DFT results

We ran optB88-vdW on rev-vdW-DF2 geometries on an ordered monolayer of the amine C6H7N (R-NH2 → RNH2*, R = phenyl) on Cu(111) (clean surface) (grafting density 3.64 molecules/nm², 1 per simulation cell) (remark: not checked against measurements) and found that its grafting energy per molecule from the vapour onto the ungrafted surface (favourable when negative) is -1.01 eV.

When an ordered monolayer of the aminosilane C14H16F17NSi (O-H* + R-SiMe2(NMe2) → O-SiMe2R* + HNMe2, R = 1H,1H,2H,2H-perfluorodecyl) on hydroxylated α-Al2O3(0001), with 15.3 bridging OH per nm² (2.04 molecules per nm², 2 per cell) is calculated with rev-vdW-DF2 (remark: not checked against measurements), the grafting energy per molecule from the vapour onto the ungrafted surface (favourable when negative) is -0.98 eV and the area-normalized reaction energy with respect to the uncoated substrate and the vapor (negative values favorable) is -2.0 eV/nm².